Calculated properties

compound; symmetry; theory; remark; result
TaAuPtPd; I-4m2; SevenNet-0 (machine-learned potential); -; "C44 73.20 GPa; VRH Poisson's ratio 0.402; longitudinal sound speed in the polycrystalline material 4.212 km s⁻¹; polycrystalline shear wave velocity 1.703 km s⁻¹; Debye temperature derived from elastic moduli 226.7 K"
Al4Ga; I4/m; MACE-MPA-0 (machine-learned potential); -; "C44 23.42 GPa; VRH Poisson's ratio 0.370; longitudinal sound speed in the polycrystalline material 5.461 km s⁻¹; polycrystalline shear wave velocity 2.482 km s⁻¹; Debye temperature derived from elastic moduli 326.2 K"
BaBe2Sb2; I4/mmm; MACE-MPA-0 (machine-learned potential); -; "C44 3.04 GPa; VRH Poisson's ratio 0.415"
ordered Sn0.1Ge0.9; I-4m2; MACE-MPA-0 (machine-learned potential); -; "C44 42.14 GPa; VRH Poisson's ratio 0.282; empirically estimated Vickers hardness 5.151 GPa; longitudinal sound speed in the polycrystalline material 4.629 km s⁻¹; polycrystalline shear wave velocity 2.549 km s⁻¹; Debye temperature derived from elastic moduli 291.5 K"
Ga3AlAs2Sb2; R3m; GAM; -; "C44 29.27 GPa; VRH Poisson's ratio 0.217; empirically estimated Vickers hardness 4.755 GPa; longitudinal sound speed in the polycrystalline material 4.325 km s⁻¹; polycrystalline shear wave velocity 2.600 km s⁻¹; Debye temperature derived from elastic moduli 281.8 K"
Mg2NiAl3; P63/mmc; EAM (force field); -; "C44 26.77 GPa; VRH Poisson's ratio 0.358; longitudinal sound speed in the polycrystalline material 6.300 km s⁻¹; polycrystalline shear wave velocity 2.965 km s⁻¹; Debye temperature derived from elastic moduli 383.2 K"
In2AlNSb2; P3m1; PET-OMat-S (machine-learned potential); -; "C44 16.64 GPa; VRH Poisson's ratio 0.358; longitudinal sound speed in the polycrystalline material 3.522 km s⁻¹; polycrystalline shear wave velocity 1.656 km s⁻¹; Debye temperature derived from elastic moduli 185.6 K"
Na5CuO2Te; P4/mmm; PET-MAD-S 1.6 (machine-learned potential); -; "C44 11.12 GPa; VRH Poisson's ratio 0.278; longitudinal sound speed in the polycrystalline material 4.303 km s⁻¹; polycrystalline shear wave velocity 2.387 km s⁻¹; Debye temperature derived from elastic moduli 290.6 K"
HfZr4Ga; P4/mmm; PET-MAD-S 1.6 (machine-learned potential); -; "C44 54.46 GPa; VRH Poisson's ratio 0.391; longitudinal sound speed in the polycrystalline material 3.747 km s⁻¹; polycrystalline shear wave velocity 1.589 km s⁻¹; Debye temperature derived from elastic moduli 191.6 K"
Sr2Zn3Al5; P-4m2; PET-MAD-S 1.6 (machine-learned potential); -; "C44 45.70 GPa; VRH Poisson's ratio 0.235; longitudinal sound speed in the polycrystalline material 5.075 km s⁻¹; polycrystalline shear wave velocity 2.986 km s⁻¹; Debye temperature derived from elastic moduli 357.2 K"
Gd3ScO; Pm-3m; HSE06 hybrid DFT; not the ground state; "C44 56.78 GPa; highest spin magnetic moment among all atomic sites 7.268 μB; VRH Poisson's ratio 0.246; longitudinal sound speed in the polycrystalline material 4.151 km s⁻¹; polycrystalline shear wave velocity 2.410 km s⁻¹; Debye temperature derived from elastic moduli 273.2 K"
In2Bi2Se5; P-3m1; SevenNet-0+D3(BJ) (machine-learned potential); -; "C44 16.81 GPa; VRH Poisson's ratio 0.368"